Computed values

At the HSE06 level, SnTiF6 (space group Fm-3m) (on the lattice of SnHfF6) shows a computed direct gap Eg,dir of 4.910 eV. At the PET-OMAD-S (machine-learned potential) level, Ga₃InAs₂Sb₂ (space group Pmm2, No. 25) shows a VRH shear modulus G of 27.06 GPa, a VRH Young's modulus of 69.32 GPa, an isotropic Poisson ratio (VRH) of 0.281, a hardness (Vickers, empirical estimate) of 4.086 GPa, an aggregate compressional wave velocity VP of 4.007 km s⁻¹ and a polycrystalline transverse sound velocity of 2.212 km s⁻¹. According to HSE06, CaLaPd₂As₂ (space group P-3m1, No. 164) (uniaxial strain ∥ [11-20]: +1.2%) has a density of states N(E) averaged over approximately EF ± 0.2 eV of 0.213 states/eV per atom, a strain energy Es of 1.044 meV atom⁻¹ and an applied uniaxial stress (σ > 0 for tension) of 1.288 GPa. At the HSE06 level, KTlSe₃ (space group Cmc2₁, No. 36) shows a CBM effective mass of 0.30 m₀. At the WC level, Na₂Pt₂P₂SO₇ (space group Cm, No. 8) (remark: doubtful) shows a hole effective mass mh* harmonically averaged over directions of 3.673 m₀. According to PBEsol, NiCu (space group P-6m2, No. 187) has a computed E_gap of 0.0 eV. According to r²SCAN, SrLi₂SiTe₄ (space group I-42m, No. 121) (ε_biax = +1.6% in the (001) plane) (remark: without LO-TO splitting) has a highest-frequency Γ mode without LO–TO splitting of 351 1/cm. According to PBEsol, ordered Cs₀.₂₅K₀.₇₅H (space group I4/mmm, No. 139) has a static dielectric constant ε0 of 12. At the PBEsol level, Y2VPO8 (space group I-4m2) shows a polycrystalline transverse sound velocity of 3.623 km s⁻¹ and an elastic Debye temperature θD of 520.2 K. At the PBEsol level, Mo₂P₃ (space group P-6m2, No. 187) (ε_biax = +0.75% in the (0001) plane) shows a minimum optical phonon frequency ω_min at the Γ point (imaginary modes negative) of 143.3 1/cm. According to r²SCAN, BaSr₃SbBr₅ (space group Imm2, No. 44) (ε_biax = -1.6% in the (010) plane) has a strain energy Es of 3.274 meV atom⁻¹ and an average in-plane stress (σxx + σyy)/2 (tensile > 0) of -0.886 GPa. At the PBEsol level, BaPd₂Ga (space group R-3m, No. 166) shows a bulk modulus B of 60 GPa.